Bi$_2$Te$_4$Yb (R$\bar{3}$m), U: 5, valence: 2
functional: r2SCAN+U, with Yb²⁺ and U = 5 eV
position of the highest filled 4f level by r2SCAN+U: -0.3 eV

α-B$_3$EuO$_6$, U: 5, valence: 3
functional: r2SCAN+U, with Eu³⁺ and U = 5 eV
position of the highest filled 4f level by r2SCAN+U: -4.0 eV
position of the lowest empty 4f level by r2SCAN+U: 1.6 eV

BiNSm$_3$ (Pm$\bar{3}$m), U: 5, valence: 3
functional: r2SCAN+U, with Sm³⁺ and U = 5 eV
position of the highest filled 4f level by r2SCAN+U: -5.0 eV
position of the lowest empty 4f level by r2SCAN+U: 0.2 eV

Eu$_2$FeH$_6$ (Fm$\bar{3}$m), U: 5, valence: 2
functional: r2SCAN+U, with Eu²⁺ and U = 5 eV
position of the highest filled 4f level by r2SCAN+U: -0.3 eV
position of the lowest empty 4f level by r2SCAN+U: 10.0 eV

MgSmSn$_2$ (P4/mmm), U: 8, valence: 3
functional: r2SCAN+U, with Sm³⁺ and U = 8 eV
position of the highest filled 4f level by r2SCAN+U: -8.2 eV
position of the lowest empty 4f level by r2SCAN+U: 1.0 eV

A-type Pr2O3 (P-3m1), U: 5, valence: 3
functional: r2SCAN+U, with Pr³⁺ and U = 5 eV
position of the highest filled 4f level by r2SCAN+U: -1.7 eV
position of the lowest empty 4f level by r2SCAN+U: 4.2 eV

EuHf$_2$NaO$_6$ (Cmmm), U: 5, valence: 3
functional: r2SCAN+U, with Eu³⁺ and U = 5 eV
position of the highest filled 4f level by r2SCAN+U: -5.2 eV
position of the lowest empty 4f level by r2SCAN+U: 0.2 eV

BrEu$_2$N (P6$_3$/mmc), U: 5, valence: 2
functional: r2SCAN+U, with Eu²⁺ and U = 5 eV
position of the highest filled 4f level by r2SCAN+U: 0.6 eV
position of the lowest empty 4f level by r2SCAN+U: 10.7 eV

hexagonal EuH$_3$O$_3$, U: 5, valence: 3
functional: r2SCAN+U, with Eu³⁺ and U = 5 eV
position of the highest filled 4f level by r2SCAN+U: -3.6 eV
position of the lowest empty 4f level by r2SCAN+U: 2.3 eV

EuLi$_3$MoN$_4$ (I222), U: 5, valence: 3
functional: r2SCAN+U, with Eu³⁺ and U = 5 eV
position of the highest filled 4f level by r2SCAN+U: -4.9 eV
position of the lowest empty 4f level by r2SCAN+U: 0.5 eV

Eu$_2$O$_2$S (P$\bar{3}$m1), U: 5, valence: 3
functional: r2SCAN+U, with Eu³⁺ and U = 5 eV
position of the highest filled 4f level by r2SCAN+U: -4.6 eV
position of the lowest empty 4f level by r2SCAN+U: 1.2 eV

AsO$_4$Yb (I4$_1$/amd), U: 5, valence: 3
functional: r2SCAN+U, with Yb³⁺ and U = 5 eV
position of the highest filled 4f level by r2SCAN+U: -2.8 eV
position of the lowest empty 4f level by r2SCAN+U: 3.3 eV

Br$_2$EuHO (P2$_1$/m), U: 5, valence: 3
functional: r2SCAN+U, with Eu³⁺ and U = 5 eV
position of the highest filled 4f level by r2SCAN+U: -5.1 eV
position of the lowest empty 4f level by r2SCAN+U: 0.4 eV

Cl$_5$GdNa$_2$ (Pnma), U: 5, valence: 3
functional: r2SCAN+U, with Gd³⁺ and U = 5 eV
position of the highest filled 4f level by r2SCAN+U: -6.0 eV
position of the lowest empty 4f level by r2SCAN+U: 6.0 eV

zircon-type AsEuO$_4$, U: 5, valence: 3
functional: r2SCAN+U, with Eu³⁺ and U = 5 eV
position of the highest filled 4f level by r2SCAN+U: -3.4 eV
position of the lowest empty 4f level by r2SCAN+U: 2.4 eV

BiEuO$_4$ (P2/c), U: 5, valence: 3
functional: r2SCAN+U, with Eu³⁺ and U = 5 eV
position of the highest filled 4f level by r2SCAN+U: -3.4 eV
position of the lowest empty 4f level by r2SCAN+U: 2.5 eV

YbBi2O4Cl (P4/mmm), U: 5, valence: 3
functional: r2SCAN+U, with Yb³⁺ and U = 5 eV
position of the highest filled 4f level by r2SCAN+U: -3.4 eV
position of the lowest empty 4f level by r2SCAN+U: 2.7 eV

CuLuSe$_3$Yb (Cmcm), U: 5, valence: 2
functional: r2SCAN+U, with Yb²⁺ and U = 5 eV
position of the highest filled 4f level by r2SCAN+U: -0.4 eV

GdKSr$_2$Te$_4$ (I4/mmm), U: 5, valence: 3
functional: r2SCAN+U, with Gd³⁺ and U = 5 eV
position of the highest filled 4f level by r2SCAN+U: -8.4 eV
position of the lowest empty 4f level by r2SCAN+U: 3.6 eV

LaEuScZrO6 (P21), U: 5, valence: 2
functional: r2SCAN+U, with Eu²⁺ and U = 5 eV
position of the highest filled 4f level by r2SCAN+U: 2.3 eV
position of the lowest empty 4f level by r2SCAN+U: 13.0 eV

PrSSe (P2$_1$/c), U: 5, valence: 3
functional: r2SCAN+U, with Pr³⁺ and U = 5 eV
position of the highest filled 4f level by r2SCAN+U: -3.9 eV
position of the lowest empty 4f level by r2SCAN+U: 2.2 eV

C$_2$CaO$_3$Tm$_4$ (R$\bar{3}$m), U: 5, valence: 3
functional: r2SCAN+U, with Tm³⁺ and U = 5 eV
position of the highest filled 4f level by r2SCAN+U: -4.3 eV
position of the lowest empty 4f level by r2SCAN+U: 2.1 eV

EuHfO$_3$ (Pnma), U: 5, valence: 2
functional: r2SCAN+U, with Eu²⁺ and U = 5 eV
position of the highest filled 4f level by r2SCAN+U: 2.3 eV
position of the lowest empty 4f level by r2SCAN+U: 13.1 eV

SrGdNiO4 (I4mm), U: 5, valence: 3
functional: r2SCAN+U, with Gd³⁺ and U = 5 eV
position of the highest filled 4f level by r2SCAN+U: -6.7 eV
position of the lowest empty 4f level by r2SCAN+U: 5.1 eV